First-principles data

## MgZn3S4 [P3m1, no. 156]
DFT-PBEsol results
heat of formation: -0.95 eV atom⁻¹

## Rh3Ni4 [C2/m]
DFT-r2SCAN results
heat of formation: 0.07 eV atom⁻¹

## WRe4Al [F-43m, no. 216]
DFT-HSE06 results
heat of formation: 0.30 eV atom⁻¹

## SnGeSe2 [Imma]
OFR2 results
heat of formation: -0.28 eV atom⁻¹

## ThTeF2 [Pmmn]
SCAN+rVV10 results
remark: doubtful: it includes the strain energy of another functional's geometry
heat of formation: -3.29 eV atom⁻¹

## U2CoPtPb [Pmc21, no. 26]
OFR2 results
remark: doubtful: it includes the strain energy of another functional's geometry
heat of formation: -0.23 eV atom⁻¹

## Sr4PdCuZn2 [P-62m]
DFT-PBEsol results
heat of formation: -0.28 eV atom⁻¹

## Zr3TaC2N2 [R-3m]
SCAN results
remark: doubtful: it includes the strain energy of another functional's geometry
heat of formation: -1.46 eV atom⁻¹

## K3CeSb2S8 [P21/c, no. 14]
DFT-PBEsol results
heat of formation: -0.87 eV atom⁻¹

## Ga5P2As2Sb [C2]
MACE-MPA-0 (machine-learned potential) results
heat of formation: -0.34 eV atom⁻¹

## Ta3Cr7FeAl [P3m1]
DFT-HSE06 results
remark: doubtful: it includes the strain energy of another functional's geometry
heat of formation: 0.64 eV atom⁻¹

## SnGe3C6 [Imm2, no. 44]
DFT-PBEsol results
heat of formation: 0.71 eV atom⁻¹

## ScRhSnAl4 [P4/mmm]
DFT-PBEsol results
heat of formation: -0.59 eV atom⁻¹

## CsInZnSe2 [Cmme, no. 67]
vdW-DF3-opt1 results
remark: doubtful: it includes the strain energy of another functional's geometry
heat of formation: -0.64 eV atom⁻¹

## In3AlP2Bi2 [P1]
DFT-PBEsol results
heat of formation: -0.03 eV atom⁻¹

## Sn4TiSe8Te2 [P3m1, no. 156]
LAK results
remark: doubtful: it includes the strain energy of another functional's geometry
heat of formation: -0.39 eV atom⁻¹

## AuBi3O6 [P2/m]
DFT-PBEsol results
heat of formation: -0.97 eV atom⁻¹

## ThSF2 [Pmmn, no. 59]
DFT-HSE06 results
remark: doubtful: it includes the strain energy of another functional's geometry
heat of formation: -3.53 eV atom⁻¹

## Hf6Zn4CdSi [Cmmm]
DFT-PBEsol results
heat of formation: -0.23 eV atom⁻¹

## BaGeS2O8 [R-3m, no. 166]
DFT-r2SCAN results
heat of formation: -1.90 eV atom⁻¹

## wolframite InTaO4 [P2/c, no. 13]
DFT-r2SCAN results
heat of formation: -2.66 eV atom⁻¹

## Hf3NbN4 [C2/c, no. 15]
PET-OMat-S (machine-learned potential) results
heat of formation: -1.63 eV atom⁻¹

## IrPb2 [C2/m, no. 12]
MACE-MPA-0 (machine-learned potential) results
heat of formation: 0.16 eV atom⁻¹

## MgZn7Se8 [I-42m, no. 121]
DFT-r2SCAN results
heat of formation: -0.92 eV atom⁻¹

## Hf2FeCo3 [P63/mmc, no. 194]
PET-OMat-S (machine-learned potential) results
heat of formation: -0.36 eV atom⁻¹

## Zr3TaC2 [C2/m, no. 12]
r2SCAN+rVV10 results
remark: doubtful: it includes the strain energy of another functional's geometry
heat of formation: -0.71 eV atom⁻¹

## Pt3PdTe8 [R-3m]
rMS-RPBEl results
remark: doubtful: it includes the strain energy of another functional's geometry
heat of formation: -0.39 eV atom⁻¹

## SbSeCl [P63mc, no. 186]
DFT (LDA) results
heat of formation: -0.59 eV atom⁻¹

## Ti2N2O [P-3m1, no. 164]
DFT-HSE06 results
heat of formation: -1.83 eV atom⁻¹

## TiTcNiAl [F-43m, no. 216]
DFT-HSE06 results
remark: doubtful: it includes the strain energy of another functional's geometry
heat of formation: -0.68 eV atom⁻¹

## melilite-type Ca2ZnGe2O7
MACE-MPA-0 (machine-learned potential) results
heat of formation: -2.32 eV atom⁻¹

## BaSrCu3O5 [C2/m, no. 12], C2/m configuration, 80% heteroatomic pairs
r2SCAN-L results
remark: doubtful: it includes the strain energy of another functional's geometry
heat of formation: -1.62 eV atom⁻¹